With DFT-HSE06, we obtain for the Ga_Ge defect in argutite (GeO2) (q = -1) a distance between Ga and its 4 nearest O neighbours of 1.94 Å, a spring constant along the Ga–O axis for each of the 4 nearest O atoms of 6.0 eV/Å², a gallium–oxygen separation for the 5th to 6th closest neighbouring oxygen atoms of 1.96 Å and a k_stretch(Ga–O) for the 5th–6th nearest O of 4.3 eV/Å².

Calculations on the Ga_Zr defect in m-ZrO2 (q = -1) with DFT-PBEsol yield a nearest-neighbor Ga–O distance of 1.93 Å, a spring constant for stretching between gallium and the closest oxygen atom of 5.4 eV/Å², a distance between Ga and its 2nd closest neighboring O atom of 1.98 Å, a Ga–O stretching force constant for the 2nd nearest O atom of 2.5 eV/Å², a distance between Ga and its 3rd closest O neighbor of 2.04 Å and a k_stretch(Ga–O) for the 3rd nearest O of 1.9 eV/Å².

With DFT-HSE06, we obtain for the Ga_Al defect in alpha-Al2O3 (net charge -2, off-centre Ga in the optimised geometry) a gallium–oxygen separation (3 closest O atoms neighbouring Ga or its initial position) of 2.09 Å, a k_stretch(Ga–O) for the 3 nearest O neighbouring Ga or its starting site of 4.1 eV/Å², a d(Ga–O) for the 4th–6th nearest O atoms among those neighbouring Ga or its original site of 2.50 Å and a Ga–O stretching force constant for the 4th to 6th nearest O among the neighbors of Ga and of its initial site of 0.7 eV/Å².

With DFT-PBEsol, we obtain for Ga on In's site in bixbyite In2O3 (space group Ia-3) (S6-symmetric In site, charge +2) a distance between Ga and its 2 nearest O neighbours of 1.88 Å, a distance between Ga and its 3rd closest O neighbor of 1.90 Å, a 4th shortest Ga–O interatomic distance of 2.08 Å, a 5th shortest Ga–O interatomic distance of 2.11 Å and a 6th shortest Ga–O interatomic distance of 2.45 Å.